{"compound": "hexagonal AlB3As4", "space_group": "P-6m2, no. 187", "method": "PBE+D3(BJ)", "volume [Å³ per atom]": 19.9}
{"compound": "tetragonal RuFe2Pd", "space_group": "P4/mmm, no. 123", "system": "+1.5% equibiaxial strain in (100)", "method": "PBEsol", "remark": "not the ground state", "lattice constant c [Å]": 5.972, "density [g/cm³]": 10.15, "mean distance to the nearest neighbour [Å]": 2.548, "shortest distance from Fe to its first shell of neighbours [Å]": 2.525, "longest distance from Fe to its first shell of neighbours [Å]": 3.144, "strain normal to the (100) plane [%]": -2.546}
{"compound": "cubic Zn3O4", "space_group": "Fd-3m, no. 227", "method": "r2SCAN", "density of states within about 0.4 eV of the Fermi level [states/eV per atom]": 0.809}
{"compound": "AlB5N6", "space_group": "Cm", "system": "at 16 GPa", "method": "LDA", "lattice constant a [Å]": 13.62, "lattice constant b [Å]": 2.577, "lattice constant c [Å]": 4.240, "density [g/cm³]": 3.683, "mean distance to the nearest neighbour [Å]": 1.548, "shortest distance from N to its first shell of neighbours [Å]": 1.471}
{"compound": "Nb3Ti2N5", "space_group": "I4/mmm", "method": "PW91", "formation energy [eV per atom]": -1.26}
{"compound": "cubic NaBaF3", "space_group": "Pm-3m, no. 221", "method": "WC", "mean electron effective mass [electron masses]": 0.66}
{"compound": "AuVO2", "space_group": "R-3m", "method": "PBE", "remark": "doubtful: it includes the strain energy of another functional's geometry", "formation energy [eV per atom]": -1.50}
{"compound": "tetragonal GaAl2PAs2", "space_group": "I-4m2, no. 119", "method": "PBE+D3(BJ)", "bulk modulus [GPa]": 77}
{"compound": "In2O3", "space_group": "R-3", "system": "+3.6% shear strain between [0001] and [11-20]", "method": "HSE06@PBE", "computed smallest direct gap [eV]": 2.644, "observed": "unstrained In2O3 (cubic, Ia-3): band gap 2.8 eV (direct)"}
{"compound": "trigonal Ga5AlAs6", "space_group": "P3m1, no. 156", "method": "PBE", "density [g/cm³]": 4.813, "mean distance to the nearest neighbour [Å]": 2.485, "lattice constant a [Å]": 4.051, "lattice constant c [Å]": 20.03, "mean distance from the As site to its 4 nearest neighbours [Å]": 2.488}
{"compound": "orthorhombic ordered Hf0.25Ti0.75O2", "space_group": "Cmmm, no. 65", "system": "+1% (001) biaxial strain, out-of-plane dimension fixed", "method": "PBEsol", "lowest optical phonon at the zone centre (negative if imaginary) [cm⁻¹]": -114.4, "mean electronic relative permittivity": 7.014, "long-wavelength refractive index (mean over directions)": 2.648}
{"compound": "monoclinic ordered In0.4Al0.6Bi", "space_group": "Cm, no. 8", "system": "using the In2Al3Sb5 cell parameters", "method": "HSE03", "computed band gap [eV]": 0.00}
{"compound": "monoclinic AlScTa2O8", "space_group": "P2, no. 3", "system": "under 12 GPa", "method": "PBE0", "computed band gap [eV]": 6.22}
{"compound": "ReSTe", "space_group": "P-6m2", "system": "at 4 GPa", "method": "PBE+D3(BJ)", "lattice constant a [Å]": 3.250, "lattice constant c [Å]": 12.34, "density [g/cm³]": 10.17, "mean distance to the nearest neighbour [Å]": 2.544, "shortest distance from Re to its first shell of neighbours [Å]": 2.390, "longest distance from Re to its first shell of neighbours [Å]": 2.699}
{"compound": "GeSb2Te4", "system": "sheet, +3% biaxial strain in its plane", "method": "WC", "remark": "doubtful", "ionization potential [eV]": 4.86}
{"compound": "hexagonal Ru9Pt", "space_group": "P-6m2, no. 187", "method": "optB88-vdW", "density of states within about 0.2 eV of the Fermi level [states/eV per atom]": 0.894}
{"compound": "CuCoSeTe", "space_group": "R3m", "method": "PBEsol", "formation energy [eV per atom]": -0.04}
{"compound": "Rb2SnI6", "space_group": "Fm-3m", "method": "SevenNet-0 (machine-learned potential)", "formation energy [eV per atom]": -1.04}
{"compound": "TlGaBi2", "space_group": "P4/mmm", "system": "at 1.5 GPa", "method": "WC", "remark": "doubtful", "density of states within about 0.2 eV of the Fermi level [states/eV per atom]": 0.454}
{"compound": "tetragonal IrCuAl2", "space_group": "P4/mmm, no. 123", "system": "under 4 GPa", "method": "PET-MAD-S 1.6 (machine-learned potential)", "lowest optical phonon at the zone centre (negative if imaginary) [cm⁻¹]": 126.0}
{"compound": "tetragonal MnAl2Te4", "space_group": "I-42m, no. 121", "system": "+5.4% [001]/[100] shear strain", "method": "MACE-MPA-0 (machine-learned potential)", "energy relative to the unstrained cell [meV/atom]": 5.674, "shear stress [GPa]": 1.042}
{"compound": "monoclinic WReTe4", "space_group": "Pm, no. 6", "method": "r2SCAN+rVV10", "remark": "doubtful: it includes the strain energy of another functional's geometry", "formation energy [eV per atom]": -0.04}
{"compound": "monoclinic ordered Sn0.75Ge0.25O", "space_group": "Cm, no. 8", "method": "LDA", "remark": "doubtful: it includes the strain energy of another functional's geometry", "formation energy [eV per atom]": -1.18}
{"compound": "Pb2ZrHfSe6", "space_group": "Cm", "method": "rSCAN", "mean electron effective mass [electron masses]": 0.57}